crystal  symmetry  case  method  remark  result
Zn2SnSb2I2  P-4m2  -  HSE06 hybrid DFT  -  calculated direct band gap 1.23 eV
BaPdF4  I4/mcm  element: F  an NMR calculation (GIPAW in r2SCAN-L, calibrated on measured shifts)  -  mean δ_iso(¹⁹F) -351 ppm
Ca2AlSbO6  P21/c  temperature: 300  r2SCAN meta-GGA  -  largest principal value of the r2SCAN BTE lattice thermal conductivity tensor at room temperature 8.53 W m⁻¹ K⁻¹; isotropic average of the lattice thermal conductivity tensor at room temperature without isotopic disorder (phonon Boltzmann equation, r2SCAN meta-GGA) 7.82 W m⁻¹ K⁻¹; four-phonon scattering fraction for heat-carrying modes at room temperature from the Boltzmann transport equation with r2SCAN 6.0 %; MFP below which phonons contribute 50% of κ_lat at room temperature (r²SCAN, BTE) 45.2 nm; BTE-calculated LTC along the a axis at room temperature using r2SCAN 7.64 W m⁻¹ K⁻¹; component of the lattice thermal conductivity tensor along b at room temperature (DFT-r2SCAN, BTE) 7.39 W m⁻¹ K⁻¹
hexagonal DyTa3S6(0001) surface  P6322, No. 182  -  r2SCAN meta-GGA  -  surface formation energy 1.08 J/m2
hexagonal Sc2Os3Si  P63/mmc, No. 194  -  r2SCAN meta-GGA  -  crystallographic density D_x 11.89 g/cm³; energy above the convex hull of competing phases 106 meV per atom; cohesive energy per atom 6.73 eV atom⁻¹; density of states at the Fermi energy 0.74 per eV per atom
hexagonal WRe2C2(20-21) surface  P63/mmc, No. 194  -  r2SCAN meta-GGA  -  surface formation energy 3.76 J/m2
orthorhombic SnGe3B12(001) surface  Ima2, No. 46  -  r2SCAN meta-GGA  may be polar  surface formation energy 1.65 J/m2
rhombohedral Ni3Be2Si2  R3m, No. 160  -  r2SCAN meta-GGA  -  crystallographic density D_x 5.64 g/cm³; energy above the convex hull of competing phases 15 meV per atom; cohesive energy per atom 4.87 eV atom⁻¹; density of states at the Fermi energy 0.32 per eV per atom